Simulation summary

With RPBE, we obtain for N at the Σ7 (321)[-111] symmetric tilt grain boundary in bcc W (one solute atom per 0.94 nm²) (remark: the same calculation in r2SCAN missed its lab check) an E_seg,min (from a bulk W interstitial site, negative if bound) of -2.14 eV.